Calculated properties

orthorhombic CaHgNa2Sb2 (space group Pmc21, No. 26)
functional: r2SCAN+rVV10
shear elastic modulus: 18.7 GPa
Young's modulus: 47.7 GPa
Poisson's ratio σ: 0.27
density: 5.36 g/cm³
bulk modulus (K): 34.8 GPa
universal anisotropy index (5G_V/G_R + K_V/K_R − 6): 0.31

tetragonal CaRhRuSi2 (space group I-4m2, No. 119)
functional: DFT (r2SCAN)
shear elastic modulus: 78.0 GPa
Young's modulus: 195 GPa
Poisson's ratio σ: 0.25
density: 5.96 g/cm³
bulk modulus (K): 126 GPa
universal anisotropy index (5G_V/G_R + K_V/K_R − 6): 0.38

tetragonal PdRh2Zn9 (space group P4/mmm, No. 123)
functional: DFT (r2SCAN)
shear elastic modulus: 46.6 GPa
Young's modulus: 126 GPa
Poisson's ratio σ: 0.35
density: 9.17 g/cm³
bulk modulus (K): 143 GPa
universal anisotropy index (5G_V/G_R + K_V/K_R − 6): 2.3

hexagonal BiC2Hf4P (space group P-6m2, No. 187)
functional: DFT (r2SCAN)
shear elastic modulus: 90.3 GPa
Young's modulus: 227 GPa
Poisson's ratio σ: 0.26
density: 12.2 g/cm³
bulk modulus (K): 155 GPa
universal anisotropy index (5G_V/G_R + K_V/K_R − 6): 0.00

trigonal Cl7SeTi3 (space group P3, No. 143)
functional: r2SCAN+U+rVV10
shear elastic modulus: 11.9 GPa
Young's modulus: 29.7 GPa
Poisson's ratio σ: 0.25
density: 3.00 g/cm³
bulk modulus (K): 17.7 GPa
universal anisotropy index (5G_V/G_R + K_V/K_R − 6): 3.2

monoclinic Mg2V2O7 (magnesium pyrovanadate) (space group C2/c, No. 15)
functional: DFT (r2SCAN)
shear elastic modulus: 35.1 GPa
Young's modulus: 87.9 GPa
Poisson's ratio σ: 0.25
density: 2.98 g/cm³
bulk modulus (K): 48.9 GPa
universal anisotropy index (5G_V/G_R + K_V/K_R − 6): 1.4
measured: Mg2V2O7 (triclinic, P-1): density = 3.1 g/cm³

cubic Al12Mg16Sr (space group I-43m, No. 217)
functional: DFT (r2SCAN)
shear elastic modulus: 26.5 GPa
Young's modulus: 68.2 GPa
Poisson's ratio σ: 0.29
density: 2.27 g/cm³
bulk modulus (K): 53.0 GPa
universal anisotropy index (5G_V/G_R + K_V/K_R − 6): 0.26

triclinic C24H46Cl2P2Pd (space group P-1, No. 2)
functional: r2SCAN+rVV10
shear elastic modulus: 6.3 GPa
Young's modulus: 16.1 GPa
Poisson's ratio σ: 0.29
density: 1.53 g/cm³
bulk modulus (K): 12.4 GPa
universal anisotropy index (5G_V/G_R + K_V/K_R − 6): 2.2